DFT results

HfZrO4 (Pc), Au on Hf's site, net spin 0 μB at charge -3 and 1 μB at charge -4 / HSE06 hybrid DFT (remark: it has rearranged away from the named sites; one charge is never the lowest (negative U); such energies were too low in their lab check) / vertical photoionization energy (electron release from charge -4): 1.86 eV
β-Si$_{3}$N$_{4}$ (P6$_{3}$/m), phosphorus-germanium pair (PSi–GeSi), net spin 1 μB at charge -2 and 0 μB at charge -3 / HSE06 hybrid DFT (remark: it has rearranged away from the named sites; one charge is never the lowest (negative U); the pair isn't bound at some charges; such energies were too low in their lab check) / vertical photoionization energy (electron release from charge -3): 2.47 eV / vertical emission energy if radiative (hole capture at charge -3): 3.30 eV
alpha-quartz GeO$_{2}$ (P3$_{1}$21), hydrogen interstitial defect (H$_\text{i}$), net spin 1 μB at charge 0 and 0 μB at charge -1 / HSE06 hybrid DFT (remark: one charge is never the lowest (negative U); such energies were too low in their lab check) / vertical photoionization energy (electron release from charge -1): 3.77 eV / vertical emission energy if radiative (hole capture at charge -1): 1.81 eV
wurtzite AlN (P6$_{3}$mc), vacancy-silicon pair (VN–SiAl), net spin 1 μB at charge -1 and 0 μB at charge -2, in a metastable form at charge -2 / HISS (remark: one charge is never the lowest (negative U); such values missed their lab check) / vertical photoionization energy (electron release from charge -2): 1.41 eV / vertical emission energy if radiative (hole capture at charge -2): 5.21 eV
rutile TiO$_{2}$ (P4$_{2}$/mnm), rhenium dopant on a titanium site (ReTi), net spin 3 μB at charge 0 and 4 μB at charge -1 / HSE06 hybrid DFT (remark: the spin is unsure; depends on the cell's size; such energies were too low in their lab check) / vertical photoionization energy (electron release from charge -1): 1.20 eV
baddeleyite-type HfO$_{2}$, vacancy-sulfur pair (VO–SO), on the O site with 3 Hf neighbours at a mean 2.08 Å and the O site with 3 Hf neighbours at a mean 2.08 Å, net spin 0 μB at charge 0 and 1 μB at charge -1, in a metastable form at charge 0 / r2SCAN meta-GGA (remark: one charge is never the lowest (negative U); such energies were too low in their lab check) / vertical photoionization energy (electron release from charge -1): 0.88 eV
beta-Ga2O3 (C2/m), N on O's site next to a vacancy of Ga, on the Ga site with 4 O neighbours at a mean 1.84 Å and the O site with 3 Ga neighbours at a mean 1.87 Å, net spin 0 μB at charge -2 and 1 μB at charge -3 / HSE06 hybrid DFT (remark: one charge is never the lowest (negative U); a lower electronic state was found; the pair isn't bound at some charges; such energies were too low in their lab check) / vertical photoionization energy (electron release from charge -3): 3.42 eV
wurtzite ZnO (P6$_{3}$mc), gold dopant on a zinc site (AuZn), net spin 0 μB at charge +1 and 1 μB at charge 0 / DD-r2SCAN (remark: a lower electronic state was found; such values missed their lab check) / vertical photoionization energy (electron release from charge 0): 3.24 eV / vertical emission energy if radiative (hole capture at charge 0): 0.11 eV / vertical photoionization energy (hole release from charge +1): 3.35 eV